Formula & System & Method & Total spin-up minus spin-down population of the C atoms [electrons] & Total spin-up minus spin-down population of the Si atoms [electrons] \\
\hline
3C-SiC & V$_{C}$–V$_{Si}$ complex, 3C phase, -1 charge state, spin-1/2 state, near-Cs symmetry & DD-PBE0 on HSE06 geometries & 0.96 & 0.04 \\